Computed values

compound	space group	system	method	remark	result
rhombohedral MoSi7C8	R3m	uniaxially strained by -0.5% along [0001]	r²SCAN	-	mean transverse normal strain 0.058 %
orthorhombic HfZr2Ta3N6	Pmm2	+1% isotropic strain within the (010) plane	GGA-PBEsol	-	electronic density of states near the Fermi level (within about 0.4 eV) 0.363 states/eV per atom
orthorhombic Ag3Cu3Sn2	Pmm2	-1% isotropic strain within the (001) plane	GGA-PBEsol	-	electronic density of states near the Fermi level (within about 0.2 eV) 0.270 states/eV per atom; mean in-plane stress (negative in compression) -1.151 GPa
beta-gallium selenide	P63/mmc	at a pressure of 1 GPa	LDA	-	lowest zone-center optical phonon frequency (negative if imaginary) 23.51 1/cm
cubic K2TaVO6	Fm-3m	-	GGA-PBEsol	-	Poisson's ratio (Hill) 0.254; longitudinal sound speed in the polycrystalline material 7.767 km s⁻¹; aggregate shear-wave velocity V_S 4.458 km s⁻¹; Debye temperature from elastic constants 649.6 K
CdZn2Te3	P3m1	-2% uniaxial strain along [1-100]	GGA-PBE	-	lowest zone-center optical phonon frequency (negative if imaginary) 30.45 1/cm
AgBiCl4	-	sheet	HSE06@PBE	-	CBM depth below vacuum 4.23 eV
AuCu3-type ThSn3	-	-	r²SCAN	-	Hill shear modulus 30.37 GPa; Young's modulus E in the Hill approximation 80.11 GPa; elastic stiffness c11 99.97 GPa; elastic stiffness c12 60.71 GPa; elastic stiffness c44 40.69 GPa; Poisson's ratio (Hill) 0.319
monoclinic BiSbTe3	C2/m	-	PBE+D3(BJ)	-	a 15.30 Å; b-axis length 4.272 Å; length of lattice vector c 9.700 Å; density 7.497 g cm⁻³; average nearest-neighbor distance 2.934 Å; β angle of the conventional unit cell 94.31 deg
molybdenum trioxide (MoO3)	-	sheet, -1% equibiaxial in-plane strain	r²SCAN	-	ionization potential 8.84 eV
Ga5P4Sb	I-4	-	GFN1-xTB (tight binding)	-	lowest zone-center optical phonon frequency (negative if imaginary) 74.07 1/cm
monoclinic potassium hexabromostannate (K2SnBr6)	P21/c	-0.5% isotropic strain within the (001) plane	vdW-DF-C09	doubtful	direction-averaged hole mass m_h (harmonic mean) 3.944 mₑ
orthorhombic MoCuAl	Imma	at a pressure of 12 GPa	PET-OMat-S (machine-learned potential)	-	volume 14.2 Å3/atom
PtSe2	-	sheet, +1% uniaxial strain in its plane, at right angles to a shortest lattice vector, other dimensions held	GGA-PBEsol	doubtful	direction-averaged hole mass m_h (harmonic mean) 0.683 mₑ
orthorhombic AlB5N6	Amm2	at a pressure of 3 GPa	rev-vdW-DF2	-	volume 9.2 Å3/atom
B20 RuGe	-	uniaxially strained by -2% along [110]	PET-MAD-S 1.6 (machine-learned potential)	-	energy relative to the unstrained structure 2.962 meV/atom; uniaxial tensile stress (negative in compression) -3.510 GPa